monoclinic Al3InP2Sb2 (Cm, monoclinic), (010) slab, 4.2 Å thick; DFT (PBE); ionization energy 5.4 eV
monoclinic HfZrO4 (Pc, monoclinic), (010) slab, 5.2 Å thick; DFT (r2SCAN); E_vac − E_CBM 3.2 eV
trigonal TiSiC2 (P3m1, trigonal), (11-20) slab, 4.8 Å thick; DFT (PBE); nearest-neighbor distance averaged over all atoms 1.889 Å; film thickness measured between the outermost atomic centers 3.418 Å; shortest nearest-neighbor distance 1.794 Å
orthorhombic TiNbO4 (Cmmm, orthorhombic); DFT (PBEsol); density of states within about 0.2 eV of the Fermi energy 0.566 states/eV per atom
delafossite PdCoO2 (R-3m, rhombohedral), (10-10) slab, 5.8 Å thick; DFT (r2SCAN); density of states within about 0.2 eV of the Fermi energy 0.516 states/eV per atom
trigonal TlIn2P3 (P3m1, trigonal), (11-20) slab, 8.4 Å thick; DFT (r2SCAN) (remark: doubtful: it includes the strain energy of another functional's geometry); E_surf 0.6 J m-2
rhombohedral GaBAs2 (R3m, rhombohedral), tin substituting for gallium (Sn_Ga), 1-in-7 replacement; rSCAN (remark: doubtful: it includes the strain energy of another functional's geometry); substitution energy E_sub 2.2 eV
tetragonal GaAl4As5 (I-4, tetragonal), (100) slab, 4.5 Å thick; DFT (PBEsol); ionization energy 4.7 eV
C40 TaSi2 (P6222), (0001) surface, 8.8 Å film; SevenNet-l3i5 (machine-learned potential); E_surf 1.7 J m-2
monoclinic MgIn2 (C2/m, monoclinic), neutral antisite magnesium on the indium sublattice (Mg_In), supercell of 27 atoms; DFT (LDA); density of states within about 0.4 eV of the Fermi energy 0.404 states/eV per atom
Y2O3 (R-3c), neutral H interstitial, 30-atom cell, Y-rich; DFT (r2SCAN); formation enthalpy 2.4 eV
cubic Mg3Sb2P4 (P-43m, cubic), neutral antimony-site vacancy (V_Sb) (site 1 of 2), supercell of 36 atoms; DFT (r2SCAN); avg. 1NN radial relaxation around the defect (+ outward, − inward) 0.012 Å; largest displacement of a host atom 0.159 Å
triclinic Hf3TiN4 (P-1, triclinic), molybdenum substituting for hafnium (Mo_Hf) (site 2 of 2), +1.5% biaxial strain in the (010) plane (cubic {110}), 1 in 12 substituted; revPBE; density of states within about 0.4 eV of the Fermi energy 0.381 states/eV per atom
MgZnSe2 (R-3m), P substituting for Se, 1 in 26; DFT (r2SCAN); substitution energy E_sub 2.3 eV
AgBiS (Pnma); PET-OMat-S (machine-learned potential) (remark: without LO-TO splitting); highest optical phonon frequency at Γ 295 1/cm
trigonal NaTi2O3 (P-3m1, trigonal), fluorine substituting for oxygen (F_O) (6-fold site), 8.33% F substitution; optB88-vdW; density of states within about 0.4 eV of the Fermi energy 0.426 states/eV per atom
monoclinic SnPtS2Se2 (Pm, monoclinic); PBE+D3(BJ); volume per atom 21 Å³/atom
monoclinic Ni3Se4, (001) slab, 5.3 Å thick; BLYP (remark: doubtful: it includes the strain energy of another functional's geometry); E_surf 0.5 J m-2
ZrSi2 (C2/c), Nb substituting for Zr, 1 in 10; DFT (r2SCAN); cell length a 3.675 Å; unit cell dimension b 14.78 Å; lattice constant c 3.657 Å; mean dopant–neighbour distance over the 10 closest atoms 2.769 Å; ΔV/V (per-atom volumes) -1.185 %
defect chalcopyrite ZnAl2Se4; DFT (PBE); theoretical VBM–CBM gap 2.2 eV [experimental value: band gap = 3.5 eV (single crystal, 298 K)]
anti-CdI2-type Ti2O, (10-10) slab, 12.8 Å thick; MACE-MPA-0 (machine-learned potential); E_surf 2.1 J m-2
orthorhombic Ni2GeSi (Pmn2_1, orthorhombic), (100) slab, 6.7 Å thick; DFT (PBE) (remark: doubtful: it includes the strain energy of another functional's geometry); E_surf 1.6 J m-2
orthorhombic Ti2SiGe (Pmmm, orthorhombic), neutral antisite titanium on the silicon sublattice (Ti_Si), biaxially strained by -1.2% in the (100) plane (ordered-cell indices), supercell of 32 atoms, chemical potentials of the pure elements; PET-OMat-S (machine-learned potential); formation enthalpy 0.4 eV
orthorhombic CoNiSi2 (Pmn2_1, orthorhombic), (100) slab, 9.4 Å thick; PET-OMat-S (machine-learned potential); E_surf 1.9 J m-2
monoclinic Na3HF2 (C2/m, monoclinic), (001) slab, 12.7 Å thick; DFT (PBE); ionization energy 4.7 eV
tetragonal CoSn2 (I4/mcm, tetragonal), (101) slab, 4.1 Å thick; DFT (PBE) (remark: doubtful: it includes the strain energy of another functional's geometry); E_surf 0.6 J m-2
cubic Ni2Zn3Si (Fd-3m, cubic), neutral nickel-site vacancy (V_Ni), supercell of 24 atoms; DFT (PBE) (remark: doubtful); density of states within about 0.4 eV of the Fermi energy 0.322 states/eV per atom
monoclinic ScAlN2 (C2/m, monoclinic); r2SCAN+D3(BJ); volume per atom 10 Å³/atom
tetragonal K5SrCaP3 (I-4m2, tetragonal); MACE-MPA-0+D3(BJ) (machine-learned potential) (remark: doubtful: the cell and its end members may not have kept one structure); excess enthalpy over a mechanical mixture of I4/mmm K5Ca2P3 and I4/mmm K5Sr2P3 5.655 meV atom⁻¹
Hf3ZrSi4Se2S2 (Cm), neutral Se-on-S antisite, 48-atom cell, from the pure elements; DFT (PBEsol); formation enthalpy 0.5 eV
D0a MoNi3, (100) slab, 8.5 Å thick; WC; density of states within about 0.2 eV of the Fermi energy 0.940 states/eV per atom
monoclinic SnSi3O8 (C2, monoclinic); DFT (PBEsol); incompressibility 11 GPa